According to B3LYP-D4/C-PCM with no outer waters, aqueous [Ti(C5H7O2)(OH)3(H2O)] (distorted octahedral, singlet, ligand bound by 2 carbonyl O; ligand, in any protonation state: acetylacetonate) has a shortest bond length from Ti to the ligand's carbonyl O of 2.041 Å, a longest bond length from Ti to the ligand's carbonyl O of 2.049 Å, a minimum Ti–OH bond distance of 1.838 angstrom, a maximum Ti–OH bond distance of 1.861 angstrom and a titanium–water bond length of 2.335 angstrom.